{"compound": "Zr adatom on Al(111)", "method": "r²SCAN+rVV10", "shortest adatom–Al bond length at the saddle point of the hop with the lowest activation energy [angstrom]": 2.57, "perpendicular height at the transition state for the most favourable hop, referenced to the clean surface's highest atom [angstrom]": 1.90, "unsigned Hirshfeld spin moment of the adatom in the transition state for the easiest hop [μB]": 0.87}